DFT results

Na$_{3}$NbBr$_{7}$ (Cm, No. 8) by r2SCAN+rVV10 -> formation energy -1.37 eV per atom
Ta$_{3}$V$_{2}$Ga$_{3}$ (P6$_{3}$/mcm, No. 193) by DFT-r2SCAN -> formation energy -0.33 eV per atom
C$_{7}$H$_{7}$BrN$_{2}$S (P$\bar{1}$, No. 2) by r2SCAN+rVV10 -> formation energy -0.05 eV per atom
CuInHfSe3 (Cmcm) by DFT-r2SCAN -> formation energy -0.93 eV per atom
Y3Au2Sn4 (C2/m) by DFT-r2SCAN -> formation energy -0.69 eV per atom
EuIrSiN (P4/nmm) by DFT-r2SCAN -> formation energy -1.25 eV per atom
C$_{10}$H$_{12}$N$_{2}$ (Cc, No. 9) by r2SCAN+rVV10 -> formation energy -0.06 eV per atom
Na$_{2}$TiO$_{2}$F (C2/m, No. 12) by r2SCAN+U -> formation energy -2.80 eV per atom